DFT results

EAM (force field) gives TaW₂Al₆ [No. 21] a lowest optical phonon at the zone centre (negative if imaginary) of -67.14 cm⁻¹.
Experimentally, unstrained PdFe (disordered fcc, Fm-3m) has a saturation moment per atom of 1.5 μB (298 K, atomically disordered). optB86b-vdW predicts that PdFe [No. 221] (lattice parameters set to CoFe values) has a magnetic moment of 1.58 μB per atom.
r2SCAN gives Sb₆TeSe₃ [No. 6] (+2.4% biaxial strain parallel to (100)) a longest distance from Se to its first shell of neighbours of 3.912 Å and a strain normal to the (100) plane of -1.199 %.
PBEsol gives Mn3AuN [P-4m2] (+3% biaxial strain in the (110) plane) a density of states within about 0.4 eV of the Fermi level of 0.917 states/eV per atom, a largest spin moment on one atom of 3.043 μB and a mean in-plane stress, positive in tension of 7.287 GPa.
MACE-MPA-0 (machine-learned potential) predicts that rock-salt yttrium(III) nitride [No. 225] (uniaxial [001] strain of +0.75%) has an energy relative to the unstrained cell of 0.687 meV/atom and a uniaxial stress, positive in tension of 1.954 GPa.
r2SCAN gives TiSi [Cmmm] (+1.5% uniaxial strain along [001], other dimensions held) (remark: without LO-TO splitting) a highest zone-center phonon of 350 cm⁻¹.
LDA predicts that NaAu₃ZrTe₄ [No. 111] has an electron effective mass of 0.26 electron masses.
vdW-DF2 gives RhFeNi₂O₆ [No. 146] (R3 ordering, 75% unlike pairs) (remark: doubtful: it includes the strain energy of another functional's geometry) an energy relative to the R3 order with 100% unlike pairs of -6.237 meV/atom.
TM predicts that In₄NPAs₂ [No. 156] (at a pressure of 2 GPa) has a volume of 23.3 Å³ per atom.
PBEsol+D3 predicts that LaPbO₂Br [No. 107] (remark: doubtful: it includes the strain energy of another functional's geometry) has a formation energy of -2.37 eV per atom.
r2SCAN+rVV10 predicts that Zr₂HfS₂Se₄ [No. 156] has a median energy of the optical transitions of 3.566 eV.
LDA predicts that MgAuAs [No. 194] has a volume of 19.1 Å³ per atom.